HfZr₅S₂Se₁₀ [#1] by vdW-DF-cx (remark: doubtful: it includes the strain energy of another functional's geometry) => ΔE_mix vs. P31m Zr₃SSe₅ and P31m Hf₃SSe₅ -0.166 meV atom⁻¹